Al₃Ga₂P₅ (I-4m2) was studied in DFT (PBEsol) (remark: without LO-TO splitting), where its ω_max(Γ) equals 472 cm⁻¹.
Zn3Sn2SiP6 (C2) (on the lattice of Zn3SiGe2P6) was studied in DFT (PBEsol), where its calculated bandgap energy equals 0.78 eV.